Q: What does GGA-PBE give for Ti5Nb in Cm, #8?
A: The unit-cell edge length a is 10.74 angstrom, the b-axis lattice constant is 2.844 angstrom, the cell parameter along the c axis is 7.068 angstrom, the volumetric mass density is 5.241 g/cc, the ⟨d_NN⟩ is 2.764 angstrom and the β (conventional cell) is 102.8 deg.

Q: What does GGA-PBE give for Ge substituting for B in a sheet of BP (1 in 16)?
A: The unit-cell edge length a is 3.228 angstrom, the thickness d from the bottommost to the topmost atom is 1.558 angstrom, the average distance from the dopant site to its 3 nearest neighbors is 2.334 angstrom and the per-atom area change ΔA/A_0 is 0.779 %.